DFT results

According to DFT (r2SCAN), In₂LiS₃Br (R-3m, No. 166) has an electron effective mass in the ab plane of 0.44 m0 and an electron effective mass m_e* along the c direction of 0.48 m0.
At the r2SCAN+rVV10 level, BaGeTe₂ (C2/c, No. 15) shows an electron effective mass in a direction tilted 15 degrees from the a axis of 0.37 m0, a conduction-band effective mass along b of 0.56 m0 and an electron effective mass m_e* at 15° from the (001) normal of 2.4 m0.
According to DFT (r2SCAN), ScLiGe₂O₆ (P2₁/c, No. 14) has a m_e* at 4° from [10−1] of 0.49 m0, an electron effective mass m_e* at 22° from the (001) normal of 0.53 m0 and a conduction-band effective mass along b of 0.63 m0.
At the r2SCAN+U level, PdMnSr₂O₆ (R-3, No. 148) shows an electron effective mass in the ab plane of 0.84 m0 and an electron effective mass m_e* along the c direction of 1.1 m0.